Calculated properties

Crystal & Symmetry & System & Functional & Remark & Result \\
\hline
amorphous oxide with a metal composition of In:Ga:Zn = 3:1:2 & - & Zn atom (bonded to 4 O at 1.87 to 2.05 Å), pristine, quenched model 5 & HSE06 on r2SCAN geometries & such values missed their lab check; a learned potential made the glass & zinc-67 quadrupolar coupling C_Q -29.3 MHz \\
a 4-atom Pt cluster on bare MgO(100) & - & lowest form found, unreacted with the surface & rev-vdW-DF2 & the same calculation in r2SCAN+rVV10 missed its lab check; the program warned about an electronic state & cluster binding energy per atom with respect to atoms in vacuum (> 0 if bound) 3.81 eV \\
gaseous RuCl2(CO) & - & name: carbonyldichlororuthenium & ωB97X-D3(BJ) & - & ZPE correction 0.289 eV; min. harmonic vib. freq. 56 cm-1; largest harmonic wavenumber 2170 cm-1 \\
alpha-quartz silica & - & P on the O site (PO), charge +1, spin 1, about C1 symmetry, nucleus: Si with 3 O at 1.59 Å and 1 P at 2.23 Å, 2.23 Å from the atom with the most spin & DD-PBE0 on HSE06 geometries & the ground state is unsure; the isotropic part lacks core polarization & A_iso(²⁹Si) -11.6 MHz; b(²⁹Si) (A∥ = a + 2b) -2.33 MHz \\
perovskite CaHfO3 & - & (001) film at 0% biaxial strain, space group Pnma & DFT (PBEsol) & not checked against measurements; functionals give different space groups & strain energy E_strain relative to the zero-stress cell 0.1 meV per formula unit; mean biaxial stress (negative if compressive) 0.1 GPa \\
amorphous oxide with a metal composition of In:Ga:Zn = 2:1:2 & - & In atom (bonded to 5 O and 1 H; to 5 O without the defect; 2.00 Å from the defect) at interstitial H (charge -1; as H on metal; nearest metals In at 1.8 Å, In at 2.0 Å, In at 3.0 Å, Ga at 3.0 Å and Zn at 3.2 Å) & LAK on r2SCAN geometries & such values missed their lab check, which had only other elements; a learned potential made the glass; usually not the lowest form at this charge & ¹¹⁵In nuclear quadrupole coupling constant (C_Q) -174 MHz \\
orthorhombic zirconium disilicide (021) surface & Cmcm, #63 & outer planes as cut: Zr/Si/Si/Si at depths of 0.0/0.7/1.0/2.0 Å, axes: 3.7 × 14.8 × 3.7 Å & optB88-vdW//rev-vdW-DF2 & not checked against measurements & surface energy 2.3 J m⁻² \\
CH3-passivated Si(111) with one CH3 per outermost Si atom & - & etch step (*Si)3Si(CH3) + H2O(g) + H2O(g) → (*Si)2Si(CH3)(OH) + *SiH + H2O(g) (H2O breaking the Si-Si back bond, with a second H2O as the proton's relay), simulation cell of 1.15 nm² & HSE06-D3(BJ)//r2SCAN+rVV10 & r2SCAN+rVV10 missed its lab check on barriers; a higher saddle may lie on the way; the saddle covers only a later part of the step; the saddle covers only part of the step & activation energy of the reverse reaction starting from the adsorbed products 2.68 eV \\
WCl5 adsorbed on bare Ge(100), with buckled dimers (p(2×2)) & - & coverage 0.78 per nm², intact & RPBE-D3//r2SCAN+rVV10 & the same calculation in r2SCAN+rVV10 missed its lab check; the gap nearly closes, so it's sensitive to the cell and method & adsorption energy, defined as E(adsorbate/surface) − E(surface) − E(free adsorbate) -1.89 eV \\
amorphous oxide with a metal composition of In:Ga:Zn = 1:3:6 & - & O atom (neighbours Ga at 1.83 Å (which has 3 O), Zn at 2.04 Å (4 O), Zn at 2.12 Å (4 O), Zn at 2.21 Å (3 O); 2.49 Å from the defect) at an O vacancy (charge 0; the missing O was bonded to 1 Ga and 3 Zn; nearest metals Zn at 1.4 Å, Zn at 1.6 Å, Zn at 2.0 Å, Ga at 2.5 Å and Zn at 2.9 Å) & HSE06 on r2SCAN geometries & such values missed their lab check; a learned potential made the glass & ¹⁷O NMR quadrupolar coupling parameter C_Q -4.97 MHz; electric field gradient asymmetry parameter 0.33 \\
amorphous oxide of In and Zn in the atomic ratio 1:1 & - & Zn atom (bonded to 4 O; 2.91 Å from the defect) at an O vacancy holding one H (charge +1; as H on metal; the missing O was bonded to 1 In and 3 Zn; nearest metals Zn at 1.9 Å, In at 1.9 Å, Zn at 2.1 Å, Zn at 2.6 Å and Zn at 3.3 Å) & r2SCAN meta-GGA & such values missed their lab check; a learned potential made the glass & zinc-67 quadrupolar coupling C_Q 27.2 MHz; electric field gradient asymmetry parameter 0.45 \\
HfZrO4 & Cmmm & Au on Hf's site & HSE06 hybrid DFT & - & shortest Au–O separation, defect charge +1 2.00 angstrom; Au off-site displacement, q = +1 0.01 angstrom; shortest Au–O separation, defect charge -1 2.01 angstrom; Au off-site displacement, q = -1 0.00 angstrom; shortest Au–O separation, defect charge -2 2.15 angstrom; Au off-site displacement, q = -2 0.00 angstrom \\